First-principles data

[rev-vdW-DF2] CO2 dissociation to CO + O on Ir(111) with 7.8 preadsorbed CO per nm², 1.03 nm² of surface per periodic cell (remark: this method missed its lab check on clean surfaces' barriers; the layer rearranges into a higher form than its reference, and a lower one may exist): forward activation barrier from the adsorbed reactant = 0.97 eV, Ea of the reverse step, with the products adsorbed apart as the reference = 1.00 eV, apparent activation barrier, referenced to the gas-phase reactant = 0.81 eV, transition-state energy relative to that on the clean surface, both referenced to the gas phase = 0.49 eV
[optB88-vdW//rev-vdW-DF2] reaction Mo((CH3)3CN)2Cl2* → Mo((CH3)3CN)Cl2* + (CH3)3CN* on Mo(110) precovered with 9.1 CO per nm², 1.75 nm² of surface per periodic cell (remark: the same calculation in rev-vdW-DF2 missed its lab check on clean surfaces' barriers; the surface itself rearranges; the layer rearranges into a higher form than its reference, and a lower one may exist; it may split as it lands; a ligand has nearly left the adsorbed molecule; the barrier may be far too high, as the path may not begin at the reactant's lowest pose; only an estimate, as no saddle converged): forward activation barrier from the adsorbed reactant = 1.55 eV
[r2SCAN+rVV10//rev-vdW-DF2] CH3C(CH)N* → CH3CN* + CH* step on the Ni/Si-terminated NiSi(010) slab (bulk axes ordered b < a < c) (remark: the same calculation in rev-vdW-DF2 missed its lab check; the barrier may be too low, as DFT didn't follow the whole path): forward activation barrier from the adsorbed reactant = 1.32 eV
[r2SCAN+rVV10//rev-vdW-DF2] the reaction Rh(acac)3* → Rh(CH3C(O)CHC(CH2)O)(acac)2* + H* on Rh(211) precovered with 5.6 Al per nm², 1.78 nm² cell, acac: acetylacetonate (remark: the same calculation in rev-vdW-DF2 missed its lab check on clean surfaces' barriers; the slab's lower magnetic state isn't used): forward activation barrier from the adsorbed reactant = 0.40 eV, apparent activation barrier, referenced to the gas-phase reactant = -3.29 eV, transition-state energy relative to that on the clean surface, both referenced to the gas phase = -0.03 eV
[r2SCAN+rVV10//rev-vdW-DF2] the reaction Ru(cymene)(chd)* → Ru(cyclo[CH2CHCHCHCHCH])(cymene)* + H* on Ru(10-15), chd: 1,3-cyclohexadiene, cymene: p-cymene (remark: the same calculation in rev-vdW-DF2 missed its lab check; an adsorbate's ring lies on the surface, and has nearly left its metal): forward activation barrier from the adsorbed reactant = 0.05 eV
[RPBE//rev-vdW-DF2] Si2Cl6* → SiCl2SiCl3* + Cl* step on Co/Si-terminated CoSi(100) carrying 2.6 preadsorbed acetylacetonate (acac) ligands per nm², 1.56 nm² cell, acac: acetylacetonate (remark: getting through the layer probably has a higher barrier; the reactant is unbound in this method, so this means little): forward activation barrier from the adsorbed reactant = 2.18 eV
[rev-vdW-DF2] reaction Ni(CH2CHCH2)(Cp)* → Ni(Cp)* + CH2CHCH2* on Al-terminated NiAl(100) (remark: this method missed its lab check; the saddle has no imaginary mode on a rigid slab; the barrier may be too low, as DFT didn't follow the whole path): forward activation barrier from the adsorbed reactant = 0.13 eV, apparent activation barrier, referenced to the gas-phase reactant = -3.56 eV
[optB88-vdW//rev-vdW-DF2] elementary step CH3CHCHC* → CH2CHCHC* + H* on the Al/Cu-terminated θ-CuAl2(101) surface (remark: the same calculation in rev-vdW-DF2 missed its lab check): forward activation barrier from the adsorbed reactant = 1.31 eV
[r2SCAN+rVV10//rev-vdW-DF2] WO2Cl2* → WOCl2* + O* on the Si-terminated tetragonal WSi2(112) surface with 4.8 CH3/nm² preadsorbed, 1.24 nm² of surface per periodic cell (remark: the same calculation in rev-vdW-DF2 missed its lab check on clean surfaces' barriers; the surface itself rearranges; the layer rearranges into a higher form than its reference, and a lower one may exist; the saddle has no imaginary mode on a rigid slab): forward activation barrier from the adsorbed reactant = 0.27 eV
[RPBE//rev-vdW-DF2] CHCNH(ads) → CHCN(ads) + H(ads) on Al/Cu-terminated η2-CuAl(001) in the b < c < a axis setting: forward activation barrier from the adsorbed reactant = 0.87 eV
[r2SCAN+rVV10//rev-vdW-DF2] elementary step Al(N(CH3)2)(Cp)* → Al(N(CH3)2)* + (Cp)* on the mixed Al/Ru termination of RuAl(110) (remark: the same calculation in rev-vdW-DF2 missed its lab check; an adsorbate's ring lies on the surface, and has nearly left its metal; the slab's lower magnetic state isn't used): forward activation barrier from the adsorbed reactant = 0.44 eV
[optB88-vdW//rev-vdW-DF2] reaction Sc(Me-amd)Cp2* → Sc(cyclo[CCHCHCHCH])(Me-amd)(Cp)* + H* on Al/Sc-terminated Al3Sc(111) precovered with 6.9 H per nm², 2.03 nm² cell, Me-amd: N,N'-dimethylacetamidinate (remark: the same calculation in rev-vdW-DF2 missed its lab check on clean surfaces' barriers; the surface itself rearranges; the search may have missed a lower arrangement of the layer): forward activation barrier from the adsorbed reactant = 1.22 eV, apparent activation barrier, referenced to the gas-phase reactant = 0.12 eV